{"formula": "a free-standing (101) film of 6 cation layers cut from tetragonal (P42/nmc) ZrO2", "case": "indexed on a 3.6 × 3.6 × 5.2 Å cell, bare, doped with 2 Sc for Zr and 1 O vacancy per 45 Å² cell, dopants in the outermost cation layer", "xc": "one-shot HSE06 on r²SCAN+rVV10 orbitals and geometries", "remark": "not checked against measurements; the k-mesh can miss a band edge", "ionisation energy I for the face near the dopant sites [eV]": 7.35, "IE (face away from the dopants) [eV]": 7.55, "χ (dopant-side surface) [eV]": 2.17, "electron affinity (EA) at the face farther from the dopants [eV]": 2.38, "theoretical bandgap (counting any surface states) [eV]": 5.2}
{"formula": "a free-standing (001) film of 6 cation layers cut from monoclinic (P21/c) ZrO2", "case": "2×1 cell, bare, doped with 1 Zn for Zr and 1 O vacancy per 54 Å² cell, dopants in the second cation layer", "xc": "one-shot HSE06 on r²SCAN+rVV10 orbitals and geometries", "remark": "not checked against measurements; the k-mesh can miss a band edge", "ionisation energy I for the face near the dopant sites [eV]": 8.76, "IE (face away from the dopants) [eV]": 8.87, "χ (dopant-side surface) [eV]": 3.23, "electron affinity (EA) at the face farther from the dopants [eV]": 3.34, "theoretical bandgap (counting any surface states) [eV]": 5.5}